Computed values

[r2SCAN] In-Ga-Zn oxide (amorphous, 2:2:1 metal atomic ratio), 28 In atoms, pristine, quenched model 8 (remark: such values missed their lab check, which had only other elements; a learned potential made the glass): mean size of the quadrupole coupling C_Q of ¹¹⁵In (over all) = 201 MHz, mean size of the quadrupole coupling C_Q of ¹¹⁵In (over the 10 bonded to 5 O) = 198 MHz, mean size of the quadrupole coupling C_Q of ¹¹⁵In (over the 17 bonded to 6 O) = 195 MHz
[harmonic transition-state theory on r2SCAN+rVV10//rev-vdW-DF2] CCH2CH2CH(O)CHC(ads) → CCH2CHCH(O)CHC(ads) + H(ads) on the Ru(0001) surface (remark: the same calculation in rev-vdW-DF2 missed its lab check on barriers): log10 of the forward rate constant in s⁻¹ (200 °C) = 2.7, log10 of the forward rate constant in s⁻¹ (300 °C) = 4.6, log10 of the forward rate constant in s⁻¹ (400 °C) = 6.0, log10 of the backward rate constant in s⁻¹ (300 °C, per site at unit coverages) = 6.8